crystal	system	method	remark	overall barrier (without zero-point energy) [eV]
inward fluorine diffusion at RuAl(100) (Al-terminated)	9.8 F/nm² (7/cell), weakest-bound adatom, surface → subsurface (≤ 2.15 Å deep), most stable site of each, rest on the surface	rev-vdW-DF2	not checked against measurements; the saddle leads to a state with another adatom moved	2.54